Compound; Space group; Case; Functional; Calculated smallest direct gap [eV]
tin fluoride (SnF₄); C2/c; at a pressure of 1 GPa; HISS; 6.717